Computed values

| Crystal | System | Method | Remark | Activation energy of diffusion [eV] |
|---|---|---|---|---|
| additional N atom in a-W<sub>2</sub>N | zero-point energy omitted, average of the model structures | RPBE on rescaled r²SCAN geometries | not checked against measurements; the glass itself settled at a site, which makes this unsure; the glass itself settled at a saddle, which makes this unsure; leaves out a cell with no converged saddle; exchange with the host's own atoms wasn't searched, and may be easier; for H in metallic glasses such barriers are mostly above the measured ones; a learned potential made the glass | 2.40 |
| additional F atom in a-WSi<sub>2</sub> | zero-point energy omitted, average of the model structures | RPBE on rescaled r²SCAN geometries | not checked against measurements; a cell of the glass isn't fully settled; a most stable site has a host atom moved to another place, and a lower one may have been missed; an unconverged hop may be higher; for H in metallic glasses such barriers are mostly above the measured ones; a learned potential made the glass | 2.13 |
| additional Cl atom in a-Ti<sub>37</sub>Al<sub>27</sub>C<sub>36</sub> | zero-point energy omitted, average of the model structures | RPBE on rescaled r²SCAN geometries | not checked against measurements; a site's energy may be too low, if the glass itself settled; a most stable site has a host atom moved to another place, and a lower one may have been missed; for H in metallic glasses such barriers are mostly above the measured ones; a learned potential made the glass | 2.23 |
| an extra Cl atom in amorphous Ti42Si8N50 | in one cell, at the highest saddle of the easiest endless path, with nearby atoms Si 2.16, Ti 2.23, Si 2.37, Ti 2.43, Ti 2.54 Å away, without zero-point energy | r2SCAN | not checked against measurements; a site's energy may be too low, if the glass itself settled; a most stable site has a host atom moved to another place, and a lower one may have been missed; for H in metallic glasses such barriers are mostly above the measured ones; a learned potential made the glass | 4.27 |
| an extra C atom in amorphous W2N | mean over cells, without zero-point energy | PBEsol on rescaled r²SCAN geometries | not checked against measurements; the glass itself settled at a site, which makes this unsure; for H in metallic glasses such barriers are mostly above the measured ones; a learned potential made the glass | 2.83 |
| additional Cl atom in a-Ti<sub>35</sub>Si<sub>22</sub>N<sub>43</sub> | in one cell, at the highest saddle of the easiest endless path, with nearby atoms Ti 2.37, Ti 2.38, N 2.42, N 2.42, Ti 2.44, N 2.49, Ti 2.55 Å away, without zero-point energy | r2SCAN | not checked against measurements; a most stable site has a host atom moved to another place, and a lower one may have been missed; for H in metallic glasses such barriers are mostly above the measured ones; a learned potential made the glass | 3.71 |
| an extra Cl atom in amorphous TaN | in one cell, at the highest saddle of the easiest endless path, with nearby atoms Ta 2.36, Ta 2.38, N 2.44, Ta 2.44, N 2.50, N 2.57, N 2.64, N 2.68, Ta 2.69 Å away, without zero-point energy | RPBE on rescaled r²SCAN geometries | not checked against measurements; the glass itself settled at a site, which makes this unsure; the glass itself settled at a saddle, which makes this unsure; a most stable site has a host atom moved to another place, and a lower one may have been missed; for H in metallic glasses such barriers are mostly above the measured ones; a learned potential made the glass | 3.88 |
| additional F atom in a-Ta<sub>2</sub>N | zero-point energy omitted, average of the model structures | RPBE on rescaled r²SCAN geometries | not checked against measurements; a cell of the glass isn't fully settled; a most stable site has a host atom moved to another place, and a lower one may have been missed; for H in metallic glasses such barriers are mostly above the measured ones; a learned potential made the glass | 2.70 |
| an extra O atom in amorphous Ta2N | mean over cells, without zero-point energy | PBEsol on rescaled r²SCAN geometries | not checked against measurements; the glass itself settled at a site, which makes this unsure; a most stable site has a host atom moved to another place, and a lower one may have been missed; for H in metallic glasses such barriers are mostly above the measured ones; a learned potential made the glass | 1.94 |
| additional H atom in a-Ni<sub>50</sub>Zr<sub>50</sub> | in one cell, at the highest saddle of the easiest endless path, with nearby atoms Ni 1.65, Zr 2.06, Zr 2.08, Zr 2.14 Å away, without zero-point energy | RPBE on rescaled r²SCAN geometries | the same calculation in r2SCAN missed its lab check on diffusion barriers; the glass itself settled at a site, which makes this unsure; for H in metallic glasses such barriers are mostly above the measured ones; a learned potential made the glass | 0.62 |
| additional Cl atom in a-Ta<sub>2</sub>N | in one cell, at the highest saddle of the easiest endless path, with nearby atoms Ta 2.33, Ta 2.45, Ta 2.54, N 2.55, N 2.59, Ta 2.77, Ta 2.79 Å away, without zero-point energy | r2SCAN | not checked against measurements; the glass itself settled at a site, which makes this unsure; a saddle's energy may be too low, if the glass itself settled; a most stable site has a host atom moved to another place, and a lower one may have been missed; an unconverged hop may be higher; for H in metallic glasses such barriers are mostly above the measured ones; a learned potential made the glass | 3.81 |
| additional C atom in a-Ta<sub>36</sub>Si<sub>14</sub>N<sub>50</sub> | zero-point energy omitted, average of the model structures | PBEsol on rescaled r²SCAN geometries | not checked against measurements; the glass itself settled at a site, which makes this unsure; for H in metallic glasses such barriers are mostly above the measured ones; a learned potential made the glass | 2.79 |
| additional F atom in a-TiSi | in one cell, at the highest saddle of the easiest endless path, with nearby atoms Ti 2.10, Ti 2.12, Ti 2.19, Si 2.28 Å away, without zero-point energy | r2SCAN | not checked against measurements; a most stable site has a host atom moved to another place, and a lower one may have been missed; for H in metallic glasses such barriers are mostly above the measured ones; a learned potential made the glass | 2.02 |
| additional O atom in a-Ti<sub>35</sub>Al<sub>15</sub>N<sub>50</sub> | in one cell, at the highest saddle of the easiest endless path, with nearby atoms Ti 1.80, Ti 1.94, N 2.41 Å away, without zero-point energy | PBEsol on rescaled r²SCAN geometries | not checked against measurements; a most stable site has a host atom moved to another place, and a lower one may have been missed; for H in metallic glasses such barriers are mostly above the measured ones; a learned potential made the glass | 3.16 |
| an extra O atom in amorphous TiSi | in one cell, at the highest saddle of the easiest endless path, with nearby atoms Si 1.69, Ti 2.00, Ti 2.06 Å away, without zero-point energy | RPBE on rescaled r²SCAN geometries | not checked against measurements; a site's energy may be too low, if the glass itself settled; for H in metallic glasses such barriers are mostly above the measured ones; a learned potential made the glass | 1.64 |
| additional C atom in a-Ti<sub>42</sub>Si<sub>8</sub>N<sub>50</sub> | in one cell, at the highest saddle of the easiest endless path, with nearby atoms N 1.33, Ti 2.09, Ti 2.15, Ti 2.22 Å away, without zero-point energy | PBEsol on rescaled r²SCAN geometries | not checked against measurements; a site's energy may be too low, if the glass itself settled; for H in metallic glasses such barriers are mostly above the measured ones; a learned potential made the glass | 3.08 |